DFT-r2SCAN run on orthorhombic Y5HfRh6 (Immm) finished: EFG tensor eigenvalue Vzz for Hf = 1.93 ×10²¹ V/m², hafnium electric field gradient (EFG) asymmetry parameter = 0.47, abs(CQ) for Hf = 157 MHz, highest Hf NQR frequency = 32.9 MHz
DFT-r2SCAN run on Ca2LaAg (P4mm) finished: mean atoms-in-molecules (AIM) charge on Ca = 0.80 e, mean atoms-in-molecules (AIM) charge on La = 0.19 e, mean atoms-in-molecules (AIM) charge on Ag = -1.79 e
DFT-r2SCAN run on orthorhombic Zr2PtGa3 (Fmmm) finished: Zr 4d contribution to N(EF) in states per eV per Zr atom = 0.77, Pt 5d contribution to N(EF) in states per eV per Pt atom = 0.33, Ga 4s contribution to N(EF) in states per eV per Ga atom = 0.010, Ga 4p contribution to N(EF) in states per eV per Ga atom = 0.12
r²SCAN+rVV10 run on monoclinic Tl12O5Se (C2/m) finished: E_hull = 27 meV per atom, E_coh per atom = 3.12 eV/atom, volumetric mass density = 9.99 g cm⁻³, E_form (SOC) = -0.536 eV/atom
r²SCAN+U run on orthorhombic MnPtO4 (Cmmm) finished: net spin moment = 0.53 μB per atom
DFT-r2SCAN run on orthorhombic SrCaMnS3 (Pnma) finished: m*h,∥c = 6.3 m_e, hole mass along the a-axis = 6.8 m_e, hole eff. mass (b direction) = 16 m_e
r²SCAN+rVV10 run on triclinic C16H13NO7Zn (P-1) finished: abs(CQ) for Zn = 17.8 MHz, highest Zn NQR frequency = 5.20 MHz
DFT-r2SCAN run on hexagonal SrIrGa (P-6m2) finished: mean atomic volume = 23.7 A^3/atom